DFT results

1. a (001) superlattice of rock-salt MgO and BeO, 4 and 2 cation planes in turn, stress-free, space group Pmn21: r2SCAN+rVV10 (remark: not checked against measurements; the rock-salt cell is probably only metastable) mean bond length of Mg 2.088 Å, shortest bond of Mg 1.950 Å, effective coordination number of Mg 5.9, largest displacement of Mg from its ideal site 0.31 Å, mean bond length of Be 1.653 Å, shortest bond of Be 1.610 Å
2. wurtzite MgO with 4 Be for Mg in 16 formula units, one quasi-random cell, stress-free, space group P1: r2SCAN+rVV10 (remark: not checked against measurements; the wurtzite cell's phonons weren't tested) mean bond length of Mg 1.957 Å, effective coordination number of Mg 4, mean bond length of Be 1.699 Å, effective coordination number of Be 3.9